{"compound": "dangling bond on a Ge atom bonded to three O, with H added, near the interface of GeO2 on Ge(111)", "system": "depth in a-GeO2 = 5.9 Å, relative to interface 2", "method": "r2SCAN", "remark": "one site in one model; shallow levels aren't counted; a lower structure may be missing", "stable charge across the gap of Ge [e]": 0.00}